Computed values

When an isolated neutral Ca–Pd atom pair (most stable electronic state found, E = 0 for the dissociated atoms) is calculated with scalar-relativistic LDA (remark: not checked against measurements), the E_int at R = 0.25 Å is 9549.4 eV, the E_int at R = 0.3 Å is 6367.3 eV, the E_int at R = 0.35 Å is 4295.8 eV, the E_int at R = 0.4 Å is 2996.0 eV, the E_int at R = 0.45 Å is 2159.3 eV and the E_int at R = 0.5 Å is 1595.6 eV.
When interstitial H in non-crystalline In-Zn oxide of metal ratio In:Zn = 5:1 (simulation cell of 174 atoms, sample ID 7, Fermi level at the conduction band bottom, energies vs. ½H₂) is calculated with HSE06 (remark: a learned potential made the glass; the activation energy is too high, to judge by measurements), the formation plus migration energy for long-range diffusion, from the lowest-energy site, charge state +1 is -0.26 eV.
We ran r²SCAN+rVV10 on wurtzite AlN with Ga on 50% of the cation sites (stress-free, one quasi-random Al24Ga24N48 cell, uniform polarization reversal through the layered hexagonal structure) and found that its V‡ per cation site is 20.76 Å^3, its c/a ratio at the saddle point is 1.340 and its theoretical band gap (at the transition state) is 2.80 eV.
We ran PBEsol on polar orthorhombic (Pca21) ZrO₂ with In on 12.5% of the cation sites and Ta on 12.5% of the cation sites (zero pressure, one Zr₂₄In₄Ta₄O₆₄ SQS) and found that its mean static dielectric constant at fixed strain is 26.7, its εaa(0) at fixed strain, a being the long axis is 23.0, its ε22(0), electronic plus ionic, at fixed strain is 29.3 and its clamped static relative permittivity along the polar axis c is 27.7.
We ran RPBE//rev-vdW-DF2 on the surface reaction SiCl₂I(a) → SiClI(a) + Cl(a) on the Si termination of HfSi(210) (unit cell axes b < c < a) and found that its barrier height from the adsorbed reactant to the transition state is 0.09 eV.
When P substituting for one Ru atom at a depth of 4.2 Å in Al/Ru-terminated RuAl(110) is calculated with RPBE on rescaled rev-vdW-DF2 geometries (remark: the same calculation in rev-vdW-DF2 missed its lab check on pure metals), the substitution energy of P for Ru (P referenced to gas-phase PH₃ minus 3/2 H₂, Ru to solid Ru) is 1.16 eV.
When an isolated pair of neutral Cu and Sr atoms (lowest electronic state found) is calculated with scalar-relativistic r²SCAN, the energy of the HOMO with the atoms 2 Å apart is -3.03 eV, the energy of the HOMO with the atoms 2.2 Å apart is -3.09 eV and the energy of the HOMO with the atoms 2.4 Å apart is -3.17 eV.
We ran transition-state theory on rev-vdW-DF2//r²SCAN+rVV10 on the reaction Cl* + H* → HCl(g) (recombinative desorption) at two bonded surface atoms (Si-Cl and Ge-H) on otherwise H-passivated Si(110) surface (1.25 nm² supercell) (remark: r2SCAN+rVV10 missed its lab check on barriers; the products lie above the transition state) and found that its log10(k/s⁻¹) at 400 °C is -2.5, its log10(k/s⁻¹) at 600 °C is 1.2, its log10(k/s⁻¹) at 800 °C is 3.5 and its log10(k/s⁻¹) at 1000 °C is 5.1.
When P on C's site in B4C (space group Cm) (on the 2a site with 6 B neighbours at a mean 1.74 Å, with the pure elements as reservoirs) is calculated with HSE06 (remark: not checked against measurements), the midgap formation energy is 1.23 eV, the stable charge state q at midgap EF is 1 e, the E_form at the VBM (q = +1) is -0.67 eV and the E_form at the VBM (q = -1) is 5.30 eV.
When the reaction N-H* + Ru(C6H6)(chd) → N-Ru(C6H6)(chd·H)* (Ru(C6H6)(chd) = (benzene)(1,3-cyclohexadiene)ruthenium) on AlN(0001) with 75% of the surface Al atoms bearing NH₂ and 25% bearing NH₃ (A = 1.00 nm², P = 10 Pa) is calculated with transition-state theory on ωB97M-V//r²SCAN+rVV10 (remark: r2SCAN+rVV10 missed its lab check on sticking probabilities; a lower path may exist; the polar slab has an unscreened field), the base-10 logarithm of the unimolecular rate constant from the adsorbed state in s⁻¹ at 250 °C is -13.0.
We ran r²SCAN on an In atom (with a share of the trapped electrons; neighbours O at 2.17, 2.25, 2.26, 2.26 and 2.63 Å; nearest metal Ga at 2.62 Å; 1.76 Å from the defect) at an O vacancy (charge 0; the missing O was bonded to 2 In and 1 Ga; nearest metals Ga at 1.5 Å, In at 1.8 Å, In at 2.4 Å, Zn at 3.2 Å and Zn at 3.2 Å) in amorphous InGaZnO₄ cooled from the melt at 3 K/ps (remark: a learned potential made the glass) and found that its gain ΔNs in sphere-integrated s-state occupation, referenced to the same atom in the defect-free system is 0.10.
We ran PBE0-D3(BJ) on r²SCAN+rVV10 geometries on one N2 molecule in ZrO₂ in the amorphous state (at the bottleneck of one simulation cell, within a ring of 4 Zr and 4 O, centered 1.52 Å from the nearest atom of the unperturbed glass, shortest contact N···O 2.05 Å) (remark: not checked against measurements; a learned potential made the glass; for the intact gas, which may also react with the glass; a lower path may be missing) and found that its activation energy for permeation, from the gas phase to the top of the easiest path through the glass is 5.00 eV and its diffusion barrier (highest point on the lowest-barrier path through the glass, relative to the lowest-energy site) is 3.62 eV.
When gaseous CaS⁺ (doublet, cation of: calcium monosulfide) is calculated with ωB97X-D3(BJ), the internuclear separation R(Ca–S) is 2.433 angstrom.
When an O atom (bonded to C and Hf; accepting an H bond from O) of intact adsorbed Hf(OMe)4 on amorphous HfO₂ with a surface OH density of 6.7 nm⁻² (areal coverage of 0.84 per square nanometer) is calculated with PBEsol ΔSCF on r²SCAN+rVV10 geometries (remark: its lab check passed, but had no case like this; one small patch, and a learned potential made the glass), the EB(O 1s) (adsorbate-free surface E_vac = 0, calibrated to one experimental line) is 536.07 eV and the O 1s core-level shift with respect to the substrate line is 1.56 eV.
When the removal of one surface atom as ZnCl2(g) on HCl-modified wurtzite ZnO(101̄0) (4.5 molecules/nm² adsorbed on the clean surface) (1.34 nm² supercell) is calculated with HSE06//r²SCAN+rVV10 (remark: not checked against measurements; an upper bound), the removal energy at the easiest site found, with any ligands taken from the surface is 2.62 eV.
When an F atom (in C4F5; bonded to C; F-C 1.33 Å) of reacted octafluorocyclobutane (split into F (on Ti), C4F5 (on Ti) and 2 × F (on Si and Ti)) on pristine C54 TiSi₂(001) (areal coverage of 0.64 per square nanometer) is calculated with RPBE ΔSCF on r²SCAN+rVV10 geometries (remark: not checked against measurements; the thin slab distorts; the surface is metastable, as it has a lower form; other products may be lower), the F 1s core-level shift (CLS) from F bound to C in gas-phase C₄F₈ after conversion to the vacuum scale by adding the adsorbate-free surface's work function is -3.80 eV.
We ran LC-ωPBE-D3(BJ)/SMD//B3LYP-D4 with no outer waters on the aqueous conversion of [B(C4H4O6)(OH)] (trigonal planar, singlet, ligand bound by 2 alcohol O, protonated at carboxyl O ×2) to [B(C4H4O6)(OH)(H2O)] (tetrahedral, singlet, ligand bound by 1 alcohol O and 1 carboxyl O, protonated at alcohol O and carboxyl O) (balanced by liquid water; ligand, in any protonation state: L-tartrate) (remark: not checked against measurements) and found that its Gibbs energy change under standard-state conditions at 25 °C is 6.7 kJ mol⁻¹.
We ran r²SCAN on O solutes at the asymmetric Σ75 52.2° (3 4̄ 0)/(2 1̄1 10) interface in fcc Rh (putative ground state, 3.69 solutes/nm²) (remark: the solute changed the boundary's structure; a lower structure may exist) and found that its minimum O-Rh distance is 1.96 angstrom, its mean QTAIM charge of the O solute atoms is -0.88 e and its average Voronoi volume per O solute atom is 11.8 Å^3.
When the reaction O-H* + Ru(tmm)(CO)3 → O-Ru(CO)3(tmm·H)* (Ru(tmm)(CO)3 = tricarbonyl(trimethylenemethane)ruthenium) at a full inhibitor layer of (3-aminopropyl)triethoxysilane (bound by APTES + H* → SiC7H18NO2* + C2H6O; 1.4 per nm²), less one molecule per cell, on OH-terminated amorphous SiO₂ (4.1 OH nm⁻²) (A = 1.45 nm², P = 10 Pa) is calculated with transition-state theory on optB88-vdW//r²SCAN+rVV10 (remark: not checked against measurements; from a constrained structure, not a true saddle; one patch of a glass that a learned potential made; the product can fall back, so it assumes a further step that takes 1 s; the slab has a lower form; with estimated vibrations), the log10 of the net rate per site in s⁻¹ at 150 °C, ignoring competing reactions is -6.1, the log10 of the net rate per site in s⁻¹ at 250 °C, ignoring competing reactions is -5.6 and the log10 of the net rate per site in s⁻¹ at 350 °C, ignoring competing reactions is -6.7.
When the protonolysis channel of the gas-phase MoCl₄ + HN(CH₃)₂ reaction leading to Mo(N(CH₃)₂)Cl₃ + HCl is calculated with transition-state theory with Eckart tunneling on ωB97M-V//ωB97X-D3(BJ) (remark: this method missed its lab check on rates), the log10 of the high-pressure-limit rate constant (cm³ molecule⁻¹ s⁻¹) at 100 °C is -18.4, the log10 of the high-pressure-limit rate constant (cm³ molecule⁻¹ s⁻¹) at 200 °C is -17.4, the log10 of the high-pressure-limit rate constant (cm³ molecule⁻¹ s⁻¹) at 300 °C is -16.8 and the log10 of the high-pressure-limit rate constant (cm³ molecule⁻¹ s⁻¹) at 400 °C is -16.2.
When a single Si vacancy at the Si-terminated (021) surface of C49 HfSi₂ (without surface reconstruction) is calculated with r²SCAN + transition-state theory with r²SCAN vibrations (remark: this method missed its lab check on pure metals' adatoms; another, rearranged cut of this plane is lower; this ideal face wouldn't be stable in equilibrium), the log10 of the surface-defect hopping diffusivity in cm²/s at 300 °C, parallel to [100] is -10.4, the log10(δD_s / cm³ s⁻¹) at 100 °C along [100], stoichiometric crystal is -31.0, the log10(δD_s / cm³ s⁻¹) at 300 °C along [100], stoichiometric crystal is -23.6 and the log10(δD_s / cm³ s⁻¹) at 400 °C along [100], stoichiometric crystal is -21.5.
When bis(cyclopentadienyl)dihydridomolybdenum adsorbed on a full inhibitor layer of acetylacetone (enol) (bound by Hacac → C5H7O2* + ½ H2; 3.3 per nm²) on clean molybdenum (110) surface (surface cell area 1.54 nm²) is calculated with transition-state theory on rev-vdW-DF2//r²SCAN+rVV10 (remark: not checked against measurements; with estimated vibrations), the log10(k_des/s⁻¹) for molecular desorption at 150 °C is 12.1.
When SiH₃F on the Si-terminated (111) surface of NiSi₂ is calculated with r²SCAN+rVV10//rev-vdW-DF2 (remark: the same calculation in rev-vdW-DF2 missed its lab check on binding energies), the harmonic Gibbs free energy of adsorption at 10 Pa and 200 °C is 0.80 eV, the harmonic Gibbs free energy of adsorption at 10 Pa and 300 °C is 1.01 eV and the harmonic Gibbs free energy of adsorption at 10 Pa and 400 °C is 1.21 eV.
We ran scalar-relativistic r²SCAN on an isolated neutral Pd–La atom pair (lowest electronic state found, interaction energy divided by the bare nuclear Coulomb repulsion) (remark: not checked against measurements; r2SCAN's free La atom has a configuration that isn't the lowest in CCSD(T)) and found that its screening function of the repulsive pair potential at 1.8 Å is 5.55e-05, its screening function of the repulsive pair potential at 2 Å is -0.000138 and its screening function of the repulsive pair potential at 2.2 Å is -0.000221.
We ran rev-vdW-DF2 on the reaction HCO* → CO* + H* on Al-terminated γ-TiAl(110) (remark: this method missed its lab check) and found that its barrier height from the adsorbed reactant to the transition state is 0.55 eV.
When the gas-phase dissociation MnCpF⁺ → MnCp + F⁺ is calculated with ωB97M-V//ωB97X-D3(BJ) (remark: not checked against measurements), the fragmentation energy at 0 K is 14.78 eV.
We ran DD-PBE0 on HSE06 geometries on silicon substituting for aluminum complexed with a vacant oxygen site in corundum (aluminum(III) oxide) (q = 0, S = 1/2, approximately C1 symmetry) (remark: this charge is never the stable one) and found that its integrated spin density summed over all Al sites is 0.42 electrons, its integrated spin density summed over all O sites is 0.33 electrons and its integrated spin density summed over all Si sites is 0.25 electrons.
We ran r²SCAN on orthorhombic antipolar ZrO₂ (space group No. 61, Pbca) containing aluminum on 6.25% of its cation sites and charge-balancing oxygen vacancies on 1.56% of its O sites (epitaxially strained to the (001) plane of the polar phase at +1% biaxial strain, in its own lowest-energy orientation, single Zr₃₀Al₂O₆₃ SQS) (remark: not checked against measurements) and found that its smallest of the three pseudocubic lattice parameters is 4.989 angstrom, its intermediate edge length of the pseudocubic cell is 5.105 angstrom and its longest pseudocubic lattice constant is 5.329 angstrom.
We ran r²SCAN-D4//ωB97X-D3(BJ) on the gas-phase reaction HfCl4 + Si(CH3)(OSiH3)3 → Hf(CH3)Cl3 + SiCl(OSiH3)3 (second reactant: a molecular model of a methyl; surface modeled: a low-k organosilicate) (remark: not checked against measurements) and found that its ΔrH(298 K) is 94.8 kJ mol⁻¹.
We ran r²SCAN on interstitial molecular O₂ in amorphous In-Ga-Zn-O with In:Ga:Zn of 2:3:1 (εF at the CBM, chemical potential taken from O₂ gas) (remark: a learned potential made the glass; not checked against measurements, and a related check on crystals missed; without dispersion) and found that its standard deviation of the formation energy across sites adjacent to voids in charge state 0 is 0.31 eV, its standard deviation of the formation energy across sites adjacent to voids in charge state -1 is 0.30 eV and its standard deviation of the formation energy across sites adjacent to voids in charge state -2 is 0.25 eV.
We ran rev-vdW-DF2//r²SCAN+rVV10 on tetrakis(dimethylamido)hafnium adsorbed on a full inhibitor layer of acetic acid (bound by AcOH + OH* → C2H3O2* + H2O; 5.6 per nm²) on Cu2O(100) with 5.6 bridging OH per nm² (a model of copper's native oxide) (1.43 nm² cell) (remark: not checked against measurements) and found that its molecular ΔE_ads (negative for binding) is -0.24 eV.
We ran r²SCAN+rVV10 + harmonic transition-state theory on rescaled rev-vdW-DF2 geometries and vibrations on H out-diffusion at the Ru(0001) surface (H areal density 1.7 nm⁻², initial state: most stable site 2.15–4.3 Å deep, final state: most stable subsurface site ≤ 2.15 Å deep, no tunneling) and found that its lg(k/s⁻¹) at 200 °C is 5.0, its lg(k/s⁻¹) at 300 °C is 6.4 and its lg(k/s⁻¹) at 400 °C is 7.4.